Simulation summary

We ran PBEsol on CaTaP$_{2}$ (R$\bar{3}$m) and found that its density of states within about 0.2 eV of the Fermi level is 0.493 states/eV per atom, its mean Fermi velocity is 4.534 10⁵ m/s, its shear modulus (Hill average) is 64.25 GPa, its Young's modulus (Hill average) is 160.3 GPa, its elastic constant C11 is 189.8 GPa and its elastic constant C12 is 49.16 GPa.
When Pd6InSb (P-6m2) is calculated with LDA, the density of states within about 0.2 eV of the Fermi level is 0.396 states/eV per atom.
We ran PBEsol on BeZnGe$_{2}$N$_{4}$ (I$\bar{4}$) and found that its volume is 10 Å³ per atom.
We ran TASK on AlInGaBSb$_{3}$As (Pm) and found that its density of states within about 0.4 eV of the Fermi level is 0.056 states/eV per atom.
We ran PBEsol on LaAu4Zn (F-43m) and found that its density of states within about 0.2 eV of the Fermi level is 0.552 states/eV per atom, its shear modulus (Hill average) is 10.34 GPa, its Young's modulus (Hill average) is 30.14 GPa, its elastic constant C11 is 129.8 GPa, its elastic constant C12 is 112.3 GPa and its elastic constant C44 is 11.57 GPa.
We ran PBEsol on chalcopyrite CuBSe$_{2}$ (under uniaxial strain of -4.5% in the [001] direction) and found that its lowest optical phonon at the zone centre (negative if imaginary) is 65.77 cm⁻¹, its mean lattice thermal conductivity at 300 K is 5.889 W/(m K), its lattice thermal conductivity across the c axis at 300 K is 5.809 W/(m K), its lattice thermal conductivity along the c axis at 300 K is 6.052 W/(m K) and its mean lattice thermal conductivity at 300 K with a single isotope of each element is 6.184 W/(m K).
When W2RuNi (P4/mmm) is calculated with WC, the formation energy is 0.0 eV per atom.
When Ta2Pd (I4/mcm) (on the lattice of Ta2Ni) is calculated with PBEsol, the resistivity times mean free path, ρλ (along c) is 8.223 10⁻¹⁶ Ω m².
We ran WC on Hf$_{2}$RhCu$_{3}$ (P4mm) and found that its density of states within about 0.2 eV of the Fermi level is 0.503 states/eV per atom.
When HgZn$_{5}$Te$_{6}$ (C222) is calculated with PET-MAD-S 1.6 (machine-learned potential), the volume is 30 Å³ per atom.
When Ti$_{3}$S$_{3}$Se$_{2}$Te (R3) (pressurized to 1.5 GPa) is calculated with r2SCAN, the density of states within about 0.2 eV of the Fermi level is 0.259 states/eV per atom.
When ZrPtGa (P63/mmc) (+1.5% uniaxial strain along [11-20], other dimensions held) is calculated with PET-MAD-S 1.6 (machine-learned potential) (remark: without LO-TO splitting), the highest zone-center phonon is 250 cm⁻¹.
We ran HSE06 on Na$_{2}$HgSiS$_{4}$ (I$\bar{4}$2m) (constrained to the Ag$_{2}$HgSiS$_{4}$ lattice) and found that its theoretical band gap is 2.5 eV.
We ran LDA on Li2ScMnSe4 (P2/m) (remark: doubtful: it includes the strain energy of another functional's geometry) and found that its formation energy is -1.1 eV per atom.
When Sc2Au2ZnCu (I4/mmm) is calculated with PBEsol (remark: without LO-TO splitting), the highest zone-center phonon is 262 cm⁻¹.
When K$_{2}$TlI$_{3}$ (Immm) is calculated with DD-RSH-CAM, the theoretical band gap is 5.1 eV.